Computed values

crystal, symmetry, functional, absorption of a small sphere in water (400 to 700 nm) [μm²/μm³], absorption of a small sphere in water (700 to 1350 nm) [μm²/μm³]
VNiGa2, P4/mmm, DFT (r2SCAN), 12, 4.7
cubic Sc3Ni6Ge2, "Im-3m, No. 229", DFT (r2SCAN), 17, 3.6
tetragonal SrCaLa2Pt, "P4/mmm, No. 123", DFT (r2SCAN), 32, 7.0
cubic LaMg2Al, "F-43m, No. 216", DFT (r2SCAN), 9.6, 6.6
YScSb2, Pmmn, r2SCAN+rVV10, 13, 4.4
tetragonal Mg5In4Sn, "P4/mmm, No. 123", DFT (r2SCAN), 6.0, 2.8
Cu5Al, Cmmm, DFT (r2SCAN), 27, 0.87
cubic VWMoCr, "F-43m, No. 216", DFT (r2SCAN), 8.8, 3.8